perovskite-phase SrTiO3, (111) film clamped to the lattice of SrIrO3, space group Cc, pseudocubic axes a ≤ b ≤ c / r²SCAN+rVV10 (remark: not checked against measurements; functionals disagree on how polar it is; the cell is polar, so this may be a frozen ferroelectric's response; omits the quantum motion that keeps real SrTiO3 non-polar) / ionic polarization P_ion (nominal charges) 14.4 μC cm⁻²
perovskite-phase CaTiO3 with 2 gallium substituted for titanium and 1 oxygen vacancy for every 8 formula units, most stable configuration found, stress-free, Pm symmetry, pseudocubic setting (a ≤ b ≤ c) / r²SCAN+rVV10 (remark: not checked against measurements; the cell is polar, so this may be a frozen ferroelectric's response; includes local shifts around the defects) / ionic polarization P_ion (nominal charges) 3.3 μC cm⁻²
rutile-structured TiO2 with Al-for-Ti and F-for-O substitutions (1 and 1, respectively, per 8-f.u. supercell), most stable configuration found, (110)-oriented film coherently strained on IrO2, Cm symmetry, ideal rutile axes with a ≤ b / DFT-PBEsol (remark: not checked against measurements; the cell is polar, so this may be a frozen ferroelectric's response; undoped rutile TiO2 comes out much too soft; includes local shifts around the defects) / ionic polarization P_ion (nominal charges) 38.3 μC cm⁻²
RP-structured Sr2TiO4, (001) film at +3% biaxial strain, space group Fmm2, the ideal Ruddlesden-Popper cell's axes a ≤ b / r²SCAN+rVV10 (remark: not checked against measurements; functionals give different space groups; the cell is polar, so this may be a frozen ferroelectric's response) / ionic polarization P_ion (nominal charges) 13.2 μC cm⁻²
rutile TiO2 with 1 Si for Ti in 8 formula units, (101) film clamped to the lattice of MoO2, space group P1, the ideal rutile cell's axes / DFT (LDA) (remark: not checked against measurements; the cell is polar, so this may be a frozen ferroelectric's response; undoped rutile TiO2 comes out much too soft; includes local shifts around the defects) / ionic polarization P_ion (nominal charges) 4.7 μC cm⁻²
TiO2:Zr (rutile, 1 Zr_Ti in 8 f.u.), (110) film at +2% biaxial strain, space group Cm, the ideal rutile cell's axes a ≤ b / DFT (LDA) (remark: not checked against measurements; functionals disagree on how polar it is; for one orientation of the dopants; the cell is polar, so this may be a frozen ferroelectric's response; its symmetry isn't settled; undoped rutile TiO2 comes out much too soft; includes local shifts around the defects) / ionic polarization P_ion (nominal charges) 2.2 μC cm⁻²
Zr-alloyed SrTiO3 perovskite with 1 Zr on the Ti sublattice per 4 formula units, P1 phase, (001) film, biaxial strain of +3%, a ≤ b in pseudocubic notation / DFT-PBEsol (remark: not checked against measurements; for one orientation of the dopants; the cell is polar, so this may be a frozen ferroelectric's response; omits the quantum motion that keeps real SrTiO3 non-polar; includes local shifts around the defects) / ionic polarization P_ion (nominal charges) 29.1 μC cm⁻²
(110)-oriented SrTiO3/SrZrO3 perovskite superlattice, stress-free P21 phase, 1 cation planes alternating with 1, pseudocubic frame with a ≤ b / DFT (LDA) (remark: not checked against measurements; the cell is polar, so this may be a frozen ferroelectric's response; omits the quantum motion that keeps real SrTiO3 non-polar) / ionic polarization P_ion (nominal charges) 15.0 μC cm⁻²
Ca-alloyed SrTiO3 perovskite with 4 Ca on the Sr sublattice per 8 formula units, one quasi-random cell, (001) film clamped to the lattice of SrMoO3, space group Pm, pseudocubic axes a ≤ b / DFT (LDA) (remark: not checked against measurements; the perovskite cell's tilts and polarity may come from its cation order; for one orientation of the dopants; the cell is polar, so this may be a frozen ferroelectric's response; omits the quantum motion that keeps real SrTiO3 non-polar; includes local shifts around the defects) / ionic polarization P_ion (nominal charges) 37.2 μC cm⁻²
anatase TiO2 with 1 Ba for Ti and 2 Ta for Ti in 16 formula units, lowest arrangement found, stress-free, space group P1, the ideal anatase cell's axes a ≤ b / r²SCAN+rVV10 (remark: not checked against measurements; the cell is polar, so this may be a frozen ferroelectric's response; includes local shifts around the defects) / ionic polarization P_ion (nominal charges) 4.5 μC cm⁻²
perovskite SrTiO3 with 4 Ca for Sr in 8 formula units, one quasi-random cell, (001) film clamped to the lattice of LaNiO3, space group Pm, pseudocubic axes a ≤ b / DFT (LDA) (remark: not checked against measurements; the perovskite cell's tilts and polarity may come from its cation order; for one orientation of the dopants; the cell is polar, so this may be a frozen ferroelectric's response; omits the quantum motion that keeps real SrTiO3 non-polar; includes local shifts around the defects) / ionic polarization P_ion (nominal charges) 19.3 μC cm⁻²
perovskite-type SrTiO3 with 2 Y and 1 vacancy, both on the Sr sublattice, per 8 formula units, lowest arrangement found, stress-free, space group Pmm2, pseudocubic axes a ≤ b ≤ c / DFT-PBEsol (remark: not checked against measurements; the cell is polar, so this may be a frozen ferroelectric's response; omits the quantum motion that keeps real SrTiO3 non-polar; includes local shifts around the defects) / ionic polarization P_ion (nominal charges) 42.7 μC cm⁻²
perovskite-type SrTiO3 with 2 Nd and 1 vacancy, both on the Sr sublattice, per 4 formula units, lowest-energy configuration found, zero stress, space group Cm, pseudocubic axes with a ≤ b ≤ c / DFT-PBEsol (remark: not checked against measurements; the cell is polar, so this may be a frozen ferroelectric's response; omits the quantum motion that keeps real SrTiO3 non-polar; includes local shifts around the defects) / ionic polarization P_ion (nominal charges) 9.4 μC cm⁻²
TiO2 in the rutile structure with Al on 2 of the Ti sites and 1 O site left vacant in 16 formula units, (101) epilayer, -1% biaxial strain, most stable atomic arrangement identified, sp. gr. P1, crystallographic axes of ideal rutile / r²SCAN+rVV10 (remark: not checked against measurements; the rutile cell can't hold a distortion that may lower it; for one orientation of the dopants; the cell is polar, so this may be a frozen ferroelectric's response; undoped rutile TiO2 comes out much too soft; includes local shifts around the defects) / ionic polarization P_ion (nominal charges) 7.6 μC cm⁻²
perovskite SrTiO3 with 2 Nb for Ti and 1 Sr vacancy in 4 formula units, lowest arrangement found, stress-free, space group C2, pseudocubic axes a ≤ b ≤ c / DFT (LDA) (remark: not checked against measurements; the cell is polar, so this may be a frozen ferroelectric's response; omits the quantum motion that keeps real SrTiO3 non-polar; includes local shifts around the defects) / ionic polarization P_ion (nominal charges) 10.1 μC cm⁻²
Ba-alloyed SrTiO3 perovskite with 3 Ba on the Sr sublattice per 4 formula units, lowest arrangement found, (001) film clamped to the lattice of LaNiO3, space group P4mm, pseudocubic axes a ≤ b / r²SCAN+rVV10 (remark: not checked against measurements; for one orientation of the dopants; the cell is polar, so this may be a frozen ferroelectric's response; omits the quantum motion that keeps real SrTiO3 non-polar; includes local shifts around the defects) / ionic polarization P_ion (nominal charges) 43.5 μC cm⁻²
(In, Mo) co-doped rutile TiO2 with 2 In and 1 Mo on Ti sites in 8 formula units, lowest-energy config. found, stress = 0, s.g. Imm2, ideal-rutile axes a ≤ b / DFT (LDA) (remark: not checked against measurements; the cell is polar, so this may be a frozen ferroelectric's response; undoped rutile TiO2 comes out much too soft; includes local shifts around the defects) / ionic polarization P_ion (nominal charges) 16.3 μC cm⁻²
Hf-alloyed SrTiO3 perovskite with 1 Hf on the Ti sublattice per 4 formula units, P4 phase, (001) film, biaxial strain of -2%, a ≤ b in pseudocubic notation / DFT-PBEsol (remark: not checked against measurements; for one orientation of the dopants; the cell is polar, so this may be a frozen ferroelectric's response; omits the quantum motion that keeps real SrTiO3 non-polar; includes local shifts around the defects) / ionic polarization P_ion (nominal charges) 11.7 μC cm⁻²
perovskite-phase BaTiO3 with 1 barium substituted for titanium and 1 oxygen vacancy for every 8 formula units, lowest-energy configuration found, zero stress, space group Cm, pseudocubic axes with a ≤ b ≤ c / r²SCAN+rVV10 (remark: not checked against measurements; an anion lies between two sites, so this means little; the cell is polar, so this may be a frozen ferroelectric's response; includes local shifts around the defects) / ionic polarization P_ion (nominal charges) 33.9 μC cm⁻²
TiO2:Sn (rutile, 1 Sn_Ti in 8 f.u.), (110) film with in-plane lattice parameters fixed to those of RuO2, C2/m symmetry, ideal rutile axes ordered a ≤ b / r²SCAN+rVV10 (remark: not checked against measurements; functionals disagree on whether it's polar; undoped rutile TiO2 comes out much too soft; includes local shifts around the defects) / ionic polarization P_ion (nominal charges) 0.0 μC cm⁻²
Sr- and O-deficient SrTiO3 perovskite (1 V_Sr and 1 V_O in 8 formula units), lowest-energy configuration found, zero stress, space group Cm, pseudocubic axes with a ≤ b ≤ c / DFT-PBEsol (remark: not checked against measurements; functionals disagree on whether it's polar; the cell is polar, so this may be a frozen ferroelectric's response; omits the quantum motion that keeps real SrTiO3 non-polar; includes local shifts around the defects) / ionic polarization P_ion (nominal charges) 16.2 μC cm⁻²
perovskite-phase SrTiO3, (001) film clamped to the lattice of SrMoO3, space group Ima2, pseudocubic axes a ≤ b / r²SCAN+rVV10 (remark: not checked against measurements; the cell is polar, so this may be a frozen ferroelectric's response; omits the quantum motion that keeps real SrTiO3 non-polar) / ionic polarization P_ion (nominal charges) 21.8 μC cm⁻²
(Sr, Ta) co-doped rutile TiO2 with 1 Sr and 2 Ta on Ti sites in 8 formula units, lowest-energy configuration found, relaxed to zero stress, space group Cm, parent rutile axes with a ≤ b / DFT (LDA) (remark: not checked against measurements; the cell is polar, so this may be a frozen ferroelectric's response; undoped rutile TiO2 comes out much too soft; includes local shifts around the defects) / ionic polarization P_ion (nominal charges) 10.2 μC cm⁻²
rutile TiO2 with 1 Mg for Ti and 1 O vacancy in 8 formula units, lowest arrangement found, (101) film clamped to the lattice of MoO2, space group P1, the ideal rutile cell's axes / r²SCAN+rVV10 (remark: not checked against measurements; for one orientation of the dopants; the cell is polar, so this may be a frozen ferroelectric's response; undoped rutile TiO2 comes out much too soft; includes local shifts around the defects) / ionic polarization P_ion (nominal charges) 12.1 μC cm⁻²
a (100) superlattice of rutile TiO2 and HfO2, 2 and 2 cation planes in turn, stress-free, space group Pc, the ideal rutile cell's axes / DFT-PBEsol (remark: not checked against measurements; the cell is polar, so this may be a frozen ferroelectric's response; undoped rutile TiO2 comes out much too soft) / ionic polarization P_ion (nominal charges) 21.8 μC cm⁻²